Ag2 F6 Rh1 Tl1 [R-3] | HSE06 | theoretical band gap: 3.47 eV
Cu1 F8 Na2 Pd1 [Cmmm] | HSE06 | theoretical band gap: 3.66 eV